Calculated properties

crystal	space group	system	functional	result	expt.
NiAs-type CrTe	P63/mmc	+2.4% biaxial strain in the (11-20) plane	PBEsol	density of states within about 0.2 eV of the Fermi energy 0.687 states/eV per atom; degree of spin polarisation around EF 37.58 %; largest local magnetic moment (spin contribution) 3.161 μB; strain energy 4.372 meV per atom; average in-plane stress (tensile positive) 1.674 GPa	unstrained CrTe (NiAs type, P63/mmc): ordered moment 2.45 μB (for Cr)
rhombohedral PtGe	R3̄m	-	rev-vdW-DF2	density of states within about 0.2 eV of the Fermi energy 0.495 states/eV per atom; average band velocity magnitude at EF 2.928 10⁵ m/s	-
rhombohedral SbAs	R3m	[112̄0]–[0001] shear strain: +3%	PBEsol	density of states within about 0.2 eV of the Fermi energy 0.080 states/eV per atom; strain energy 3.306 meV per atom; τ 1.406 GPa	-
tetragonal AlAuTeSe	P4/nmm	-1.5% biaxial (001) strain at constant perpendicular cell length	LDA	density of states within about 0.2 eV of the Fermi energy 0.235 states/eV per atom	-